First-principles data

PH3 adsorbed on OH-terminated amorphous SiO2 (4.1 OH nm⁻²), coverage 0.69 per nm², intact
functional: r²SCAN+rVV10
remark: one small patch, and a learned potential made the glass; the surface is metastable, as it has a lower form
shortest nonbonded distance from adsorbate P to surface H: 2.31 Å
largest change in P-H bond length on adsorption: -0.009 Å